{"compound": "(2×1) Ge(100) with one bromine atom chemisorbed on each atom of the surface dimers", "system": "etch step (*Ge)2(*GeBr)GeBr + H(g) → (*Ge)(*GeBr)GeHBr + *Ge• (H• breaking the Ge-Ge back bond), 1.28 nm² cell", "method": "r2SCAN+rVV10", "length of the newly formed Ge–H bond in the product [angstrom]": 1.54}